First-principles data

AM05 gives NbVB8 (C2/m) (remark: doubtful: it includes the strain energy of another functional's geometry) a formation energy of -0.20 eV per atom.

MACE-MPA-0 (machine-learned potential) gives TiNbMoSi6 (P2) a formation energy of -0.54 eV per atom.

HSE06 gives Y4NS3 (I4/mmm) a formation energy of -2.02 eV per atom.

vdW-DF2 predicts that Sc2RuAgC (P4/mmm) has a formation energy of -0.48 eV per atom.

PBEsol gives Fe6AlGaGe4 (Immm) a formation energy of -0.23 eV per atom.

r²SCAN-L gives BeCd3Te4 (Cm) a formation energy of -0.47 eV per atom.

r2SCAN gives Fe6InSi (P4/mmm) (remark: doubtful: it relaxed to a cell whose proportions differ from the given one's by over 8%) a formation energy of -0.01 eV per atom.

r²SCAN+D3(BJ) predicts that La2YScO8 (Cm) has a formation energy of -3.14 eV per atom.

PBEsol predicts that K3Co2BiO6 (C2/m) (remark: not the ground state) has a formation energy of -1.09 eV per atom.

r²SCAN+SOC gives Mg3BN3 (P4/mmm) a formation energy of -0.99 eV per atom.

mBEEF predicts that Rb3CdH5 (I4/mcm) has a formation energy of -0.27 eV per atom.

rSCAN predicts that KNa2As (Fm-3m) has a formation energy of -0.49 eV per atom.

LDA gives ScSb2S4Br (C2/m) (remark: doubtful: it includes the strain energy of another functional's geometry) a formation energy of -0.98 eV per atom.

r2SCAN gives CaB2GeO6 (R-3) a formation energy of -2.60 eV per atom.

PET-OMAD-S (machine-learned potential) gives YIn2AlN4 (Pmm2) a formation energy of -0.72 eV per atom.

RPA@r²SCAN predicts that HfTaCu (I4mm) has a formation energy of 0.06 eV per atom.

LDA predicts that Zr2AgGa (P4/mmm) has a formation energy of -0.39 eV per atom.

LDA gives ZnHfO3 (R-3) (remark: doubtful: it includes the strain energy of another functional's geometry) a formation energy of -2.96 eV per atom.

PBEsol gives CaTi2O5 (Pmmn) a formation energy of -3.19 eV per atom.

PET-MAD-S 1.6 (machine-learned potential) gives MgSnF6 (Fm-3m) a formation energy of -3.17 eV per atom.

LDA gives Rb2CaMgF6 (Fm-3m) a formation energy of -3.64 eV per atom.

PET-OMat-S+D3(BJ) (machine-learned potential) predicts that Rb2SrCd2S4 (C2/m) has a formation energy of -1.26 eV per atom.

PBEsol predicts that Rb2CdO2 (I4/mmm) has a formation energy of -1.11 eV per atom.

SG4 predicts that Al3BP4 (Amm2) has a formation energy of -0.29 eV per atom.

SevenNet-l3i5 (machine-learned potential) gives CNAS (Ca3Al3Si2NbO14) a formation energy of -2.98 eV per atom.

r2SCAN gives FeGa (Cmcm) (remark: not the ground state) a formation energy of 0.05 eV per atom.

rVV10 gives InGaSSe2 (R3m) a formation energy of -0.59 eV per atom.

r2SCAN predicts that ordered Ba0.5Sr0.5NbO3 (Fm-3m) has a formation energy of -3.10 eV per atom.

MACE-MPA-0+D3(BJ) (machine-learned potential) gives BaSr5S2Se4 (Cm) a formation energy of -2.18 eV per atom.

SCAN gives NbSe4 (P4/mcc) (remark: doubtful: it includes the strain energy of another functional's geometry) a formation energy of -0.58 eV per atom.

SCAN predicts that Co2NiCdN (P4/mmm) (remark: doubtful: it includes the strain energy of another functional's geometry) has a formation energy of -0.03 eV per atom.

vdW-DF3-opt1 gives CdAsP (I212121) (remark: doubtful: it includes the strain energy of another functional's geometry) a formation energy of -0.06 eV per atom.